{"formula": "GaN", "case": "(110) film, about 11 Å thick, with B for the outermost Ga", "xc": "MS2", "VBM depth below vacuum [eV]": 6.4}
{"formula": "Ca2 I1 P1 (11-20) surface", "sg": "R-3m", "case": "8.6 Å film", "xc": "LDA", "VBM depth below vacuum [eV]": 4.1}
{"formula": "Cd1 Hg2 Mg2 S2 Te3 (010) surface", "sg": "Cm", "case": "8.7 Å film", "xc": "HSE06", "VBM depth below vacuum [eV]": 6.1}
{"formula": "2H-zinc selenide (10-10) surface", "case": "10.3 Å film", "xc": "PBE+D3(BJ)", "VBM depth below vacuum [eV]": 5.7, "measured": "ZnSe (phase not stated): ionisation energy 6.82 eV (photothreshold)"}
{"formula": "GeSb2Te4", "case": "sheet", "xc": "r2SCAN", "remark": "doubtful", "VBM depth below vacuum [eV]": 5.3}
{"formula": "In5PAs4", "sg": "I-4", "case": "(100) surface, 4.8 Å film", "xc": "PBEsol", "VBM depth below vacuum [eV]": 4.7}
{"formula": "In2SnSiO7", "sg": "Cm", "case": "(010) surface, 13.3 Å film", "xc": "PBEsol", "VBM depth below vacuum [eV]": 7.0}
{"formula": "Br1 Cl2 Fe2 I5 Mg2", "case": "2D sheet", "xc": "LAK", "VBM depth below vacuum [eV]": 5.4}